Computed values

amorphous In-Zn mixed oxide with a molar In-to-Zn ratio of 2:1, O atom (neighbours Zn at 2.02 Å (which has 4 O), In at 2.20 Å (6 O), In at 2.20 Å (5 O), In at 2.34 Å (6 O)), defect-free, melt-quenched sample 6, broadened by 1 eV, energy scale aligned to the experimental peak of ZnO
functional: r2SCAN with a full core hole
remark: such values missed their lab check; a learned potential made the glass
X-ray absorption onset E_onset at the O K edge (0.25 Mb criterion): 531.32 eV
normalized first moment of the O K-edge XAS spectrum over 528–548 eV: 538.02 eV
energy of the 1st of 3 peaks in the oxygen K-edge X-ray absorption spectrum: 533.9 eV
energy position of oxygen K-edge XANES peak 2 of 3: 536.8 eV
E_peak (O K-edge absorption, peak 3 of 3): 538.8 eV

amorphous Ga-Zn mixed oxide with a molar Ga-to-Zn ratio of 5:1, O atom (neighbours Ga at 1.91 Å (which has 4 O), Ga at 1.92 Å (4 O), Ga at 1.95 Å (5 O); 1.63 Å from the defect) at an O vacancy (charge +2; the missing O was bonded to 2 Ga and 1 Zn; nearest metals Ga at 1.8 Å, Zn at 2.4 Å, Ga at 2.5 Å, Ga at 3.2 Å and Ga at 3.5 Å), broadened by 1 eV, energy scale aligned to the experimental peak of ZnO
functional: r2SCAN with half a core hole
remark: such values missed their lab check; a learned potential made the glass
X-ray absorption onset E_onset at the O K edge (0.25 Mb criterion): 532.49 eV
normalized first moment of the O K-edge XAS spectrum over 528–548 eV: 539.08 eV
energy of the 1st of 3 peaks in the oxygen K-edge X-ray absorption spectrum: 534.5 eV
energy position of oxygen K-edge XANES peak 2 of 3: 537.3 eV
E_peak (O K-edge absorption, peak 3 of 3): 540.0 eV

amorphous In-Ga mixed oxide with a molar In-to-Ga ratio of 1:2, O atom (neighbours Ga at 1.85 Å (which has 4 O), In at 2.10 Å (5 O), In at 2.16 Å (5 O)), defect-free, melt-quenched sample 5, broadened by 1 eV, energy scale aligned to the experimental peak of ZnO
functional: LAK with a full core hole on r2SCAN geometries
remark: such values missed their lab check; a learned potential made the glass
X-ray absorption onset E_onset at the O K edge (0.25 Mb criterion): 531.97 eV
normalized first moment of the O K-edge XAS spectrum over 528–548 eV: 538.36 eV
energy of the 1st of 3 peaks in the oxygen K-edge X-ray absorption spectrum: 533.6 eV
energy position of oxygen K-edge XANES peak 2 of 3: 535.9 eV
E_peak (O K-edge absorption, peak 3 of 3): 546.2 eV

amorphous In-Ga mixed oxide with a molar In-to-Ga ratio of 2:1, O atom (neighbours Ga at 1.80 Å (which has 4 O), Ga at 1.82 Å (4 O), In at 2.20 Å (6 O); 2.54 Å from the defect) at an O vacancy (charge +2; the missing O was bonded to 1 In and 2 Ga; nearest metals Ga at 2.6 Å, In at 2.7 Å, In at 2.9 Å, Ga at 2.9 Å and Ga at 3.5 Å), broadened by 1 eV, energy scale aligned to the experimental peak of ZnO
functional: r2SCAN with a full core hole
remark: such values missed their lab check; a learned potential made the glass; includes a lasting rearrangement of the glass
X-ray absorption onset E_onset at the O K edge (0.25 Mb criterion): 532.36 eV
normalized first moment of the O K-edge XAS spectrum over 528–548 eV: 538.79 eV
energy of the 1st of 3 peaks in the oxygen K-edge X-ray absorption spectrum: 535.1 eV
energy position of oxygen K-edge XANES peak 2 of 3: 537.4 eV
E_peak (O K-edge absorption, peak 3 of 3): 539.1 eV

amorphous In-Ga mixed oxide with a molar In-to-Ga ratio of 1:5, O atom (of a hydroxyl; neighbours Ga at 2.07 Å (which has 5 O), In at 2.24 Å (6 O), In at 2.26 Å (6 O); H at 0.978 Å; 0.98 Å from the defect) at interstitial H (charge +1; as a hydroxyl; nearest metals In at 2.4 Å, Ga at 2.5 Å, In at 2.6 Å, Ga at 3.0 Å and Ga at 3.4 Å), broadened by 1 eV, energy scale aligned to the experimental peak of ZnO
functional: LAK with a full core hole on r2SCAN geometries
remark: such values missed their lab check; a learned potential made the glass
X-ray absorption onset E_onset at the O K edge (0.25 Mb criterion): 533.87 eV
normalized first moment of the O K-edge XAS spectrum over 528–548 eV: 539.52 eV
energy of the 1st of 3 peaks in the oxygen K-edge X-ray absorption spectrum: 535.8 eV
energy position of oxygen K-edge XANES peak 2 of 3: 539.3 eV
E_peak (O K-edge absorption, peak 3 of 3): 542.2 eV

a-InGaZnO (In:Ga:Zn = 2:3:1), O atom (of a hydroxyl; neighbours Ga at 1.89 Å (which has 4 O), Ga at 2.11 Å (5 O); H at 0.971 Å; 0.97 Å from the defect) at interstitial H (charge +1; as a hydroxyl; nearest metals Ga at 2.4 Å, Ga at 2.5 Å, Ga at 3.2 Å, Ga at 3.2 Å and In at 3.5 Å), broadened by 1 eV, energy scale aligned to the experimental peak of ZnO
functional: r2SCAN with a full core hole
remark: such values missed their lab check; a learned potential made the glass; includes a lasting rearrangement of the glass
X-ray absorption onset E_onset at the O K edge (0.25 Mb criterion): 534.02 eV
normalized first moment of the O K-edge XAS spectrum over 528–548 eV: 539.23 eV
O K-edge NEXAFS peak energy (sole peak): 536.5 eV

amorphous In-Zn mixed oxide with a molar In-to-Zn ratio of 5:1, O atom (neighbours In at 2.09 Å (which has 5 O), In at 2.13 Å (5 O), In at 2.20 Å (6 O), In at 2.28 Å (5 O)), defect-free, melt-quenched sample 2, broadened by 1 eV, energy scale aligned to the experimental peak of ZnO
functional: r2SCAN with half a core hole
remark: such values missed their lab check; a learned potential made the glass
X-ray absorption onset E_onset at the O K edge (0.25 Mb criterion): 531.23 eV
normalized first moment of the O K-edge XAS spectrum over 528–548 eV: 538.53 eV
energy of the 1st of 2 peaks in the oxygen K-edge X-ray absorption spectrum: 533.0 eV
energy position of oxygen K-edge XANES peak 2 of 2: 539.1 eV

amorphous In-Zn mixed oxide with a molar In-to-Zn ratio of 1:5, O atom (neighbours Zn at 1.91 Å (which has 3 O), Zn at 2.07 Å (4 O), Zn at 2.14 Å (4 O), In at 2.14 Å (5 O); 2.35 Å from the defect) at an O vacancy (charge +2; the missing O was bonded to 1 In and 3 Zn; nearest metals Zn at 1.7 Å, Zn at 1.9 Å, Zn at 2.5 Å, In at 2.7 Å and Zn at 3.3 Å), broadened by 1 eV, energy scale aligned to the experimental peak of ZnO
functional: LAK with a full core hole on r2SCAN geometries
remark: such values missed their lab check; a learned potential made the glass; includes a lasting rearrangement of the glass
X-ray absorption onset E_onset at the O K edge (0.25 Mb criterion): 531.74 eV
normalized first moment of the O K-edge XAS spectrum over 528–548 eV: 538.28 eV
energy of the 1st of 2 peaks in the oxygen K-edge X-ray absorption spectrum: 533.3 eV
energy position of oxygen K-edge XANES peak 2 of 2: 544.3 eV